SiH$_{3}$SiHSiH$_{3}$ adsorbed on Si-terminated TiSi$_{2}$(111) (Strukturbericht C54) by rev-vdW-DF2 (remark: this method missed its lab check) → E$_{form}$ using SiH$_{4}$ gas and H$_{2}$ gas as references -0.74 eV
one added water molecule (whole or as two hydroxyls) in amorphous In-Ga oxide (In:Ga = 1:1), at a site beside a void where it rests at charge 0 as two hydroxyls, with O bonded to Ga at 1.86 Å, In at 2.14 Å, and O bonded to Ga at 2.01 Å, In at 2.41 Å, In at 2.60 Å, Fermi level at the conduction band minimum, against water vapour by HSE06 (relaxed in HSE06) (remark: a learned potential made the glass; not checked against measurements, and a related check on crystals missed; without dispersion; one site in one model) → ΔE$_{f}$ (charge 0) -0.39 eV
CCC adsorbed on Ir(111) by rev-vdW-DF2 (remark: this method missed its lab check) → E$_{form}$ using CH$_{4}$ gas and H$_{2}$ gas as references 5.52 eV
interstitial H in amorphous In-Zn oxide (In:Zn = 1:1), mean over sites, Fermi level at the conduction band minimum, against ½H2 by DD-PBE0 (remark: a learned potential made the glass; not checked against measurements; some of its traps are shallow in r2SCAN, and may ionise in a larger cell) → ΔE$_{f}$ (charge -1) 0.53 eV, defect formation energy for q = -1, with only the hydride counted at q = -1 1.04 eV
interstitial molecular O$_{2}$ in amorphous indium zinc oxide (In:Zn = 2:1), at a site beside a void where it rests at charge 0 as a triplet O2 molecule, with O bonded to Zn at 2.18 Å, In at 2.62 Å, and O bonded to In at 2.59 Å, Fermi level at the conduction band minimum, against O2 gas by HSE06 (remark: a learned potential made the glass; not checked against measurements, and a related check on crystals missed; without dispersion; one site in one model) → ΔE$_{f}$ (charge 0) 2.07 eV, ΔE$_{f}$ (charge -2) 1.19 eV
CH$_{3}$C(CH$_{2}$)NC(CH$_{3}$)N on Cu(111) by rev-vdW-DF2 (remark: this method missed its lab check) → energy of formation from CH$_{4}$(g), NH$_{3}$(g) and H$_{2}$(g) 5.87 eV
CH$_{2}$CH(CH$_{2}$)O on Mo(321) by RPBE//rev-vdW-DF2 (remark: the same calculation in rev-vdW-DF2 missed its lab check) → energy of formation from CH$_{4}$(g), H$_{2}$O(g) and H$_{2}$(g) 2.39 eV
TiH(NH$_{2}$)F on the N/Ti-terminated (100) surface of TiN by RPBE//rev-vdW-DF2 (remark: the same calculation in rev-vdW-DF2 missed its lab check) → E$_{form}$ using solid Ti and HF, NH$_{3}$ and H$_{2}$ gases as references -2.37 eV
atomic N adsorbed on Ru(0001) precovered with 1.3 PhEt per nm², 1.59 nm² cell, PhEt: ethylbenzene by optB88-vdW//rev-vdW-DF2 (remark: the same calculation in rev-vdW-DF2 missed its lab check on clean surfaces) → E$_{form}$ using NH$_{3}$ gas and H$_{2}$ gas as references -0.40 eV
Ti(CH2)(CH3) adsorbed on Si-terminated TiSi(210) (axes b < c < a) by optB88-vdW//rev-vdW-DF2 (remark: the same calculation in rev-vdW-DF2 missed its lab check) → formation energy with Ti(s), CH$_{4}$(g) and H$_{2}$(g) as reference states 1.03 eV
Cl_O defect in amorphous InGaZnO$_{4}$, O site, d(O–Ga) = 1.89, 1.89 Å and d(O–In) = 2.20 Å in the pristine structure, E$_{F}$ = E$_{CBM}$, chemical potentials from ½Cl$_{2}$ and ½O$_{2}$ by HSE06 (remark: a learned potential made the glass; not checked against measurements; one site in one model) → ΔE$_{f}$ (charge +1) 2.30 eV, ΔE$_{f}$ (charge -1) 3.86 eV
CH$_{3}$CNHCH on Rh(111) by RPBE//rev-vdW-DF2 (remark: the same calculation in rev-vdW-DF2 missed its lab check) → energy of formation from CH$_{4}$(g), NH$_{3}$(g) and H$_{2}$(g) 3.94 eV
acac adsorbed on Ni/Si-terminated NiSi(111), acac: acetylacetonate by rev-vdW-DF2 (remark: this method missed its lab check) → energy of formation from CH$_{4}$(g), H$_{2}$O(g) and H$_{2}$(g) 3.07 eV
interstitial molecular N$_{2}$ in amorphous indium gallium oxide (In:Ga = 3:1), at a site next to a void, relaxing in charge state 0 to molecular N$_{2}$ with one N not bonded to any metal and the other bonded to In at 2.51 Å, Fermi level at the CBM, relative to N$_{2}$ gas by HISS (remark: a learned potential made the glass; not checked against measurements; without dispersion; one site in one model) → ΔE$_{f}$ (charge 0) 1.28 eV
adsorbed SiI on the Ni-terminated (100) surface of δ-Ni$_{2}$Si (axis convention b < a < c) by optB88-vdW//rev-vdW-DF2 (remark: the same calculation in rev-vdW-DF2 missed its lab check; a bond is so stretched that an adsorbate may be little more than its pieces) → energy of formation from SiH$_{4}$(g), HI(g) and H$_{2}$(g) -1.97 eV
AlCl₄ adsorbed on the Al/Rh termination of RhAl(110) by optB88-vdW//rev-vdW-DF2 (remark: the same calculation in rev-vdW-DF2 missed its lab check; some starts fell apart, so it may be short-lived) → formation energy with Al(s), HCl(g) and H$_{2}$(g) as reference states -6.19 eV